Crystal; Space group; Case; Functional; Result
WTi2VC4; C2/m, #12; (010) surface plane, slab thickness = 6.0 Å; PBEsol; DOS within ~0.2 eV of EF 0.489 states/eV per atom
Y3Co2Al9; Immm, #71; neutral C at an interstitial site, 28-site supercell; LDA; DOS within ~0.4 eV of EF 0.365 states/eV per atom